{"formula": "CuMnO2", "sg": "C2/m", "xc": "r2SCAN", "O₂ evolution overvoltage [V]": 0.66, "free energy change from *OH to *O [eV]": 1.89, "OH* binding free energy ΔG_OH [eV]": 0.71, "absolute deviation of ΔG_O − ΔG_OH from 1.6 eV [eV]": 0.29}
{"formula": "manganese tungsten oxide Mn2WO6", "sg": "P4_2/mnm", "xc": "r2SCAN+U", "O₂ evolution overvoltage [V]": 0.97, "free energy change from *OH to *O [eV]": 2.20, "OH* binding free energy ΔG_OH [eV]": 1.37}